compound, case, theory, remark, segregation energy from a substitutional site in bulk Mo (negative if bound) [eV]
Nb-doped Σ11 (113)[1-10] symmetric tilt grain boundary in bcc Mo, "solute replacing Mo at 1.3 Å from the GB plane, coverage of 1 atom per 0.99 nm²", r2SCAN meta-GGA, this method missed its lab check, -0.01